First-principles data

Ag1 Au4 In1 (No. 12) | r2SCAN meta-GGA | smallest first-neighbour distance of silver 2.907 Å | maximum distance from Ag to its first-shell neighbors 3.020 Å
Ag1 O2 Sr1 (No. 12) | r2SCAN meta-GGA | smallest first-neighbour distance of silver 2.052 Å | maximum distance from Ag to its first-shell neighbors 2.091 Å
Ag1 Ge1 S2 Se1 (No. 12) | r2SCAN+D3(BJ) | smallest first-neighbour distance of silver 2.495 Å | maximum distance from Ag to its first-shell neighbors 2.597 Å